Calculations on Cs4Na3SrSbTe3 [C2/m, No. 12] with HSE06+D3 yield a volume per atom of 39 A^3/atom.
With r²SCAN, we obtain for the (001) surface of Mn2Pd9Br [P-4m2] a WF of 5.2 eV.
Calculations on Zr15WO9N16 [R3, No. 146] with GGA-PBEsol yield a formation energy of -2.2 eV/atom.
With r²SCAN, we obtain for CaLa2Gd2MgSi2O12 [I4_1/acd, No. 142] (remark: the magnetic order is undecided) a largest atom-resolved magnetic moment of 6.83 μ_B, a saturation magnetisation μ_0M_s of 0.59 T and a min(E_non-FM) − E_FM of 0.0 meV per magnetic atom.
With the study of adsorption in HSE06 (starting from r2SCAN's structures), we obtain for the (100) surface of Ca2Zr3O8 [C2/m, No. 12] (slab: large) an E_ads(F) from HSE06 of 1.96 eV.
Calculations on CaTaAsO6 [Pna2_1, No. 33] with r²SCAN yield a formation energy of -2.6 eV/atom.
With G₀W₀@r2SCAN, we obtain for Ti(SO4)(OH)2 [P-1] a minimum direct G0W0 band gap (r2SCAN starting point) of 5.89 eV and an E_g,dir − E_g (G0W0 on r2SCAN) of 0.06 eV.
With r²SCAN, we obtain for Cd3BeO4 [Pmn21] a shear modulus G of 31 GPa and a modulus of elasticity of 86 GPa.
Calculations on the (151) surface of TiPd5In4 [Cmmm] with r²SCAN yield a WF of 4.5 eV.
With r2SCAN+rVV10, we obtain for Na2SrO2 [P-3m1] a formation energy of -2.0 eV/atom.
With r2SCAN+U, we obtain for Bi3CuO6 [P2/m, No. 10] a crystal density of 8.95 g/cm^3 and a formation energy ΔE_cp relative to the most competing phases of 85 meV per atom.
With G₀W₀@r2SCAN, we obtain for CaNdAlO4 [Cmmm] (start: r²SCAN) (remark: 4f levels left out) a minimum direct G0W0 band gap (r2SCAN starting point) of 5.74 eV and an E_g,dir − E_g (G0W0 on r2SCAN) of 0.00 eV.